DFT results

anti-CdCl2-type Cs2O (R-3m)
functional: r2SCAN+rVV10
density-of-states mass of the electrons: 0.375 mₑ
electron mass in the lightest direction: 0.366 mₑ
electron mass in the heaviest direction: 0.425 mₑ
electrons' distance to the next band at their edge: 2.33 eV
density-of-states mass of the holes: 5.62 mₑ
hole mass in the lightest direction: 2.834 mₑ

tetragonal CaRhGeH (P4/nmm, no. 129)
functional: DFT-PBE
formation energy: -0.69 eV/atom